DFT results

r²SCAN+rVV10 predicts that NiRhBi4 [P21/c] has a bulk modulus of 92 GPa.